## amorphous SiO₂ film surface with an areal OH density of 4.1/nm², reaction O-H* + B2H6 → O-BH2* + BH3* + H2 (with further changes of bonds), 1.45 nm² cell, gas at 10 Pa
transition-state theory on HSE06-D3(BJ)//r2SCAN+rVV10 results
remark: r2SCAN+rVV10 missed its lab check on sticking probabilities; one patch of a glass that a learned potential made; other bonds change too; the slab has a lower form
log10 of the net rate per site in s⁻¹ at 150 °C, ignoring competing reactions: -5.8
log10 of the net rate per site in s⁻¹ at 250 °C, ignoring competing reactions: -4.5
log10 of the net rate per site in s⁻¹ at 350 °C, ignoring competing reactions: -3.6
log10 of the net rate per site in s⁻¹ at 450 °C, ignoring competing reactions: -3.0

## Si (silicon), Pt_Si–Zn_Si center, net spin 0 μB at charge 0 and 1 μB at charge -1
DD-r2SCAN results
remark: such values missed their lab check
PL FWHM (0 K, electron capture, initial charge 0): 0.08 eV
PL band width W(0 K) for hole capture by the -1 state: 0.09 eV

## antipolar o-HfO₂ (001) film (Pbca, freestanding, 6 cation layers thick), indexed on a 10.0 × 5.2 × 5.0 Å cell, with 2 H2O taken up on each face per 52 Å² cell
one-shot HSE06 on r2SCAN+rVV10 orbitals and geometries results
remark: not checked against measurements
ΔE vs. bulk m-phase (P21/c) and free H₂O at 0 K: 246.4 meV per cation
bulk energy difference ΔE, parent phase minus monoclinic (P21/c) phase: 56.9 meV per cation

## polar orthorhombic (Pca21) ZrO2 with La on 6.25% of the cation sites, compensating vacancies on 1.56% of the O sites and uncompensated vacancies on 3.12% of the O sites, stress-free, one quasi-random Zr30La2O61 cell
hybrid DFT (HSE06) results
remark: not checked against measurements
unit-cell parameter a: 5.286 Å
lattice parameter b: 5.083 Å
c-axis lattice parameter: 5.117 Å

## amorphous phase of InGaZnO₄ (270 K/ps quench), O atom (of a hydroxyl; neighbours Ga at 1.90 Å (which has 4 O), In at 2.30 Å (6 O); H at 0.971 Å; 0.97 Å from the defect) at interstitial H (charge -1; as a hydroxyl; nearest metals Ga at 2.4 Å, In at 2.6 Å, In at 2.6 Å, Zn at 3.0 Å and Ga at 3.2 Å)
HSE06 on r2SCAN geometries results
remark: such values missed their lab check; a learned potential made the glass; it may ionize in a larger cell; metals trap two of the electrons, and in HSE06 such forms are almost never as stable as charge +1; includes a lasting rearrangement of the glass
¹⁷O quadrupolar coupling constant C_Q: -6.17 MHz
electric field gradient asymmetry parameter: 0.83

## MgO (100) surface, no adsorbates, ligand transfer O* + CCl4 → O-CCl3* + Cl*, which hands Cl to a top Mg atom (originally bonded to 5 O), 1.41 nm² cell
r2SCAN+rVV10 results
remark: the ligand ends on another atom
zero-point correction to ΔEr, infinitely separated reactants to product: 0.04 eV

## alpha-Al2O3 in R-3c, P on O's site, charge 0, spin 1/2, about C2 symmetry, nucleus: O with 4 Al at 1.87 to 1.98 Å, 2.76 Å from the atom with the most spin, mean of 2 alike
r2SCAN on HSE06 geometries results
remark: in a test radical the isotropic part was over 25% off the all-electron value
a_iso(¹⁷O): -47.9 MHz
uniaxial hyperfine constant b of the oxygen-17 nucleus (A∥ = a + 2b): -9.43 MHz

## 4H-silicon carbide, C_Si–Hᵢ center, in its lowest form at each charge
DD-r2SCAN results
remark: not checked against measurements
algebraically smallest eigenvalue of Pij, the elastic dipole tensor, in the 0 charge state (positive if the crystal expands): -13.0 eV
intermediate eigenvalue of the elastic dipole tensor in charge state 0 (positive for lattice expansion): -10.8 eV
P1 in the 0 charge state (elastic dipole principal values ordered P1 ≥ P2 ≥ P3, positive for dilatation of the crystal): 12.1 eV

## amorphous Ga-Zn oxide (Ga:Zn = 2:1), O atom (bonded to 3 Ga at 1.86 to 2.02 Å), defect-free, quenched sample 2
HSE06 on r2SCAN geometries results
remark: such values missed their lab check; a learned potential made the glass
¹⁷O quadrupolar coupling constant C_Q: 3.78 MHz

## amorphous In-Ga-Zn oxide (In:Ga:Zn = 2:1:1), O atom (bonded to 3 In and 1 Ga at 1.86 to 2.44 Å), defect-free, quenched sample 3
r2SCAN with semicore states results
remark: such values missed their lab check; a learned potential made the glass
¹⁷O quadrupolar coupling constant C_Q: -2.17 MHz

## anation of aqueous [InCl₃(H₂O)₃] by Cl⁻ to give [InCl₄(H₂O)₂]⁻ and H₂O
DLPNO-CCSD(T)/CBS//B3LYP-D4 plus ωB97M-V/SMD solvation with no outer waters results
remark: the same calculation in ωB97M-V/SMD missed its lab check; the method's mean absolute error on like measurements is 9.5 log units
log10 K_assoc at T = 25 °C: 8.8

## α-tin monoxide, Ba_Sn
r2SCAN+rVV10 with HSE06 band edges results
remark: this method missed its lab check
only stable charge state q: 0.00 e

## Si:Sb (Fd-3m, 3.12 at.% substitutional, N_Sb = 1.5×10²¹ cm⁻³), periodic array of neutral dopants, at the undoped r2SCAN lattice
DFT (r2SCAN) results
remark: not checked against measurements
computed strain-induced band-gap shift (dopant lattice strain only): 0.026 eV

## the gas-phase silylation WH2Cp2 + SiH4 → WH2(SiH3)Cp + CpH
PW6B95-D3(BJ)//ωB97X-D3(BJ) results
remark: not checked against measurements; strong spin-orbit coupling is left out
enthalpy of the singlet transition state for step 2 of 2 relative to the separated reactants at 298 K: 155.7 kJ/mol

## the gas-phase reaction SnHMe3 → SnHMe2 + Me
CCSD(T)//PBE0-D3(BJ) results
bond dissociation energy at 298 K (as an enthalpy): 292.9 kJ/mol

## amorphous mixed oxide of indium, gallium and zinc in the atomic proportions 2:1:2, Zn atom (neighbours O at 1.93, 1.97, 2.04 and 2.04 Å; nearest metal Zn at 2.97 Å; 3.81 Å from the defect) at an O vacancy (charge +2; the missing O was bonded to 2 Ga and 1 Zn; nearest metals Zn at 2.1 Å, Ga at 2.3 Å, Ga at 2.8 Å, Zn at 3.1 Å and In at 3.1 Å)
LAK ΔSCF on r2SCAN geometries results
remark: not checked against measurements; a learned potential made the glass; without the cell's charged background, about 0.2 eV higher per unit of positive charge
core-electron binding energy shift ΔCEBE of Zn 2p from the Zn mean in the defect-free film: -0.19 eV